PET-MAD-S 1.6 (machine-learned potential) run on TaNbC (space group P3m1), (11-20) surface, 7.8 Å film finished: surface energy = 3.58 J/m2
GGA-PBEsol run on Ba2Hf7O16 (space group R-3, #148), neutral Va_O (site 3 of 4), 25-site supercell finished: mean outward shift of the defect site's first shell of neighbours = -0.015 Å, largest shift of a host atom = 0.099 Å
r2SCAN+rVV10 run on NbZrS2Te2 (space group P2/m, #10), nanosheet, 1-layer (remark: doubtful: the k-mesh, or the interpolation on it, may be too coarse) finished: density of states within about 0.2 eV of the Fermi level = 0.598 states/eV per atom
PBE+D3(BJ) run on Ga2SeS (space group P3m1, #156), neutral Va_Ga (site 8 of 8), 48-site supercell finished: mean outward shift of the defect site's first shell of neighbours = 0.059 Å, largest shift of a host atom = 1.095 Å